Computed values

We ran r2SCAN on the Mössbauer hyperfine parameters of 197Au in tetragonal Sr2AuIn7 (P4mm) and found that its quadrupole splitting ΔE_Q of Au is -1.33 mm/s, its principal component of the electric field gradient at the gold site is -12.6 ×10²¹ V/m² and its EFG asymmetry parameter η at the Au site is 0.00.